{"compound": "CaAgSF", "space_group": "#129", "method": "r2SCAN shifted to the HSE06 gap", "theoretical absorption edge offset above E_g [eV]": 0.03, "direct absorption onset at α = 10 μm⁻¹ [eV]": 3.91, "optical absorption coefficient for vertical transitions at a wavelength of 589 nm [per μm]": 0.00, "limiting efficiency of a 0.5-micrometre-thick solar cell based on the direct absorption spectrum [%]": 15.0}
{"compound": "silver bismuth palladium oxide Ag2Bi2PdO6", "space_group": "#12", "method": "DFT-r2SCAN", "bandgap pressure coefficient α_P [meV/GPa]": -20.4, "theoretical bandgap volume deformation potential α_V [eV]": 0.68, "theoretical dE_g^dir/d ln V [eV]": -0.07, "bulk modulus under hydrostatic loading [GPa]": 33.2}
{"compound": "Li2Rh2GeO6", "space_group": "#12", "method": "DFT-r2SCAN", "mean net atomic charge of Li from Bader analysis [e]": 0.92, "mean net atomic charge of Rh from Bader analysis [e]": 1.31, "mean net atomic charge of Ge from Bader analysis [e]": 2.40, "mean net atomic charge of O from Bader analysis [e]": -1.14}
{"compound": "Cs3Bi2", "space_group": "C2/c", "method": "r2SCAN+rVV10", "theoretical E_CBM − E_VBM in the gapped spin channel [eV]": 0.76}
{"compound": "PdAuSn4 intermetallic", "space_group": "#14", "method": "DFT-r2SCAN", "lightness (L*)": 87, "color coordinate a*": 0.00, "CIELAB b*": 1, "C* (CIELAB color)": 1}
{"compound": "RbGeBrF2", "space_group": "P21/m", "method": "r2SCAN+rVV10", "average volume of rubidium atoms by Bader partitioning [Å^3]": 27.3, "average volume of germanium atoms by Bader partitioning [Å^3]": 20.6, "average volume of bromine atoms by Bader partitioning [Å^3]": 38.9, "average volume of fluorine atoms by Bader partitioning [Å^3]": 17.0}
{"compound": "Sr2ZnGa3", "space_group": "Cm", "method": "DFT-r2SCAN", "unscreened plasma frequency [eV]": 3.37, "rms band velocity at the Fermi level [×10⁵ m/s]": 5.86, "electrical resistivity times electron MFP [×10⁻¹⁶ Ω m²]": 26.1, "plasma frequency along the direction where it is lowest [eV]": 2.93, "maximum plasma frequency [eV]": 3.91, "ρλ along the most favorable axis [×10⁻¹⁶ Ω m²]": 19.9}
{"compound": "scandium palladium silicide Sc6Pd2Si", "space_group": "#189", "method": "DFT-r2SCAN", "N(E_F) [per eV per atom]": 0.48}
{"compound": "scandium platinum phosphide Sc2PtP", "space_group": "#38", "method": "DFT-r2SCAN", "Fermi-level DOS projected onto Sc 3d orbitals (per eV per Sc atom)": 0.49, "Fermi-level DOS projected onto Pt 5d orbitals (per eV per Pt atom)": 0.11, "Fermi-level DOS projected onto P 3p orbitals (per eV per P atom)": 0.057}
{"compound": "BaSn2 intermetallic", "space_group": "#227", "method": "DFT-r2SCAN", "unscreened Drude ħω_p [eV]": 4.43, "lowest plasmon energy [eV]": 11.27, "plasmonic quality factor −ε_1/ε_2 at 633 nm": 0.93, "percentage of solar radiation absorbed by an opaque slab [%]": 27, "luminous transmittance T_lum for a 10 nm thin film [%]": 37, "average interband contribution to Im(ε) in the 800–2500 nm range": 35}
{"compound": "WMoNi14 intermetallic", "space_group": "#123", "method": "DFT-r2SCAN", "nearest-neighbour spacing d(Ni–Ni) [Å]": 2.47, "closest Mo–Ni contact distance [Å]": 2.51, "closest W–Ni contact distance [Å]": 2.51}
{"compound": "ZnInBi intermetallic", "space_group": "#216", "method": "r2SCAN+rVV10", "unscreened plasma frequency [eV]": 2.46, "rms band velocity at the Fermi level [×10⁵ m/s]": 6.82, "electrical resistivity times electron MFP [×10⁻¹⁶ Ω m²]": 63.6}